formula, functional, specific resistance [fΩ m²]
Σ13(320) copper grain boundary with sulfur replacing the host atom at the large-volume site, "LDA (CP2K, on a learned potential's structure)", 0.658